r2SCAN gives Zr6Cu16Al7 (space group Fm-3m) a volume of 14.4 A^3/atom.

HSE06 gives Rb3SiS3 (space group C2/m) a volume of 31.0 A^3/atom.

r2SCAN+rVV10 predicts that InSb2Se4 (space group R-3m) has a volume of 26.3 A^3/atom.

r2SCAN gives Ti8N7 (space group Fm-3m) a volume of 10.1 A^3/atom.

r2SCAN+rVV10 predicts that YGaS3 (space group Ama2) has a volume of 25.3 A^3/atom.

r2SCAN predicts that DyTiSbO6 (space group Pna21) has a volume of 11.7 A^3/atom.

r2SCAN+U gives Mg3MnO4 (space group Cmmm) a volume of 9.8 A^3/atom.

r2SCAN gives Ti4WC5 (space group R-3m) a volume of 10.2 A^3/atom.

r2SCAN+rVV10 gives LiSb2Te4 (space group R-3m) a volume of 29.8 A^3/atom.

HSE06 gives Ba4GaTaO8 (space group Cmmm) a volume of 15.6 A^3/atom.

r2SCAN+rVV10 gives Ti2VMo2 (space group I4/mmm) a volume of 15.4 A^3/atom.

r2SCAN+rVV10 predicts that BaAu3Bi3 (space group P63/m) has a volume of 27.9 A^3/atom.

r2SCAN predicts that Hf4PdAg (space group P4/mmm) has a volume of 19.8 A^3/atom.

r2SCAN predicts that gamma-MoC (space group P-6m2) has a volume of 10.3 A^3/atom.

r2SCAN gives Fe2Pt (space group I4/mmm) a volume of 13.2 A^3/atom.

r2SCAN gives CuAlSeS (space group Cc) a volume of 19.9 A^3/atom.